rhombohedral Sn2Ge3S2Se3 [R3m], at 0.5 GPa | r2SCAN | cell parameter a 3.952 Å | lattice constant c 53.37 Å | crystallographic density Dx 5.220 g/cc | average distance from each atom to its closest neighbor 2.664 Å | shortest S nearest-neighbour distance 2.568 Å | first-shell S bond distance (max.) 3.050 Å
orthorhombic Bi2SSe2 [Pnnm] | PBEsol | cell parameter a 5.843 Å | lattice parameter b 12.58 Å | lattice constant c 4.025 Å | crystallographic density Dx 6.825 g/cc | average distance from each atom to its closest neighbor 2.843 Å
Cd3Hg2S4Te [Imm2], at 1 GPa | r2SCAN | cell parameter a 4.267 Å | lattice parameter b 4.271 Å | lattice constant c 29.54 Å | crystallographic density Dx 6.134 g/cc | average distance from each atom to its closest neighbor 2.572 Å | shortest S nearest-neighbour distance 2.541 Å
trigonal Ti2W7 [P-3m1] | r2SCAN | cell parameter a 4.480 Å | lattice constant c 8.184 Å | crystallographic density Dx 16.14 g/cc | average distance from each atom to its closest neighbor 2.694 Å